Calculated properties

## Ca2Ga3Rh4Zn [#115]
r2SCAN results
energy of formation: -0.7 eV per atom

## B2MgO6Sr2 [#166]
r2SCAN results
energy of formation: -3.0 eV per atom

## NTeTi3 [#63]
r2SCAN results
energy of formation: -1.1 eV per atom

## CuGePd5 [#15]
r2SCAN results
energy of formation: -0.3 eV per atom

## Cl8Cu2NaU [#2]
r²SCAN+U results
energy of formation: -1.5 eV per atom

## CsMgScS3 [Cmcm]
r²SCAN+rVV10 results
energy of formation: -1.9 eV per atom

## CEuI2N2Sr [#8]
r2SCAN results
energy of formation: -1.4 eV per atom

## Ta2Nb4C3S3 [C2/c]
r2SCAN results
energy of formation: -0.9 eV per atom

## RhSc2Y [#71]
r2SCAN results
energy of formation: -0.5 eV per atom

## C2H8ClN5O [#2]
r²SCAN+rVV10 results
energy of formation: -0.3 eV per atom

## LaCuBN [P4/nmm]
r2SCAN results
energy of formation: -0.9 eV per atom

## Ho2O5Re [#87]
r2SCAN results
energy of formation: -3.1 eV per atom

## B2Ni5O10Zr [#26]
r²SCAN+U results
energy of formation: -2.0 eV per atom

## Pt2RhTe6 [P-31m]
r²SCAN+rVV10 results
energy of formation: -0.5 eV per atom

## C4H8N10O2 [P-1]
r²SCAN+rVV10 results
energy of formation: -0.1 eV per atom

## π-phase Cr3NNi2
r2SCAN results
energy of formation: -0.2 eV per atom

## Ag9InZn2 [#123]
r2SCAN results
energy of formation: 0.0 eV per atom

## Ag2Cl7K3 [#139]
r²SCAN+rVV10 results
energy of formation: -1.5 eV per atom

## RhRuSi2Sr [#119]
r2SCAN results
energy of formation: -0.9 eV per atom

## InMoO6Ti [#102]
r²SCAN+U results
energy of formation: -2.4 eV per atom

## Ge2Ta2Ti [#127]
r2SCAN results
energy of formation: -0.5 eV per atom

## AsLa4S2 [#63]
r²SCAN+rVV10 results
energy of formation: -1.9 eV per atom

## CoPt [#141]
r2SCAN results
energy of formation: -0.1 eV per atom
observed: CoPt (P4/mmm): formation enthalpy -26.8 kJ/mol (ordered)

## BGa2La2Ru2 [#12]
r2SCAN results
energy of formation: -0.6 eV per atom